added chlorine atom in amorphous TiN, mean over cells, most stable site half filled in equilibrium with ideal Cl2 gas; PBEsol on rescaled r2SCAN geometries (remark: not checked against measurements; the glass itself settled at a site, which makes this unsure; a most stable site has a host atom moved to another place, and a lower one may have been missed; a site's energy may be too low, if the glass itself settled; a learned potential made the glass); decimal logarithm of the gas-phase pressure in bar at 25 °C: -54.3; decimal logarithm of the gas-phase pressure in bar at 100 °C: -41.5; decimal logarithm of the gas-phase pressure in bar at 400 °C: -18.9
added chlorine atom in amorphous W<sub>2</sub>N, mean over cells, most stable site half filled in equilibrium with ideal Cl2 gas; RPBE on rescaled r2SCAN geometries (remark: not checked against measurements; the glass itself settled at a site, which makes this unsure; a cell of the glass isn't fully settled; a most stable site has a host atom moved to another place, and a lower one may have been missed; a learned potential made the glass); decimal logarithm of the gas-phase pressure in bar at 25 °C: 29.4; decimal logarithm of the gas-phase pressure in bar at 100 °C: 25.4; decimal logarithm of the gas-phase pressure in bar at 400 °C: 18.2